Computed values

DFT (LDA) predicts that the (11$\bar{2}$0) face of Ca$_2$IN (space group R$\bar{3}$m, no. 166) (3.8 Å thick film) has an ionization energy of 3.54 eV.

MACE-MPA-0 (machine-learned potential) predicts that the $\mathrm{Zn_{In}}$ defect (site 1 of 5) in AlIn$_5$Sb$_6$ (space group P1, no. 1) (1 in every 10 substituted) has a substitution energy of 0.04 eV.